DFT results

DFT (PBE) gives Ca4PtO6 (No. 167) a theoretical bandgap energy of 2.44 eV.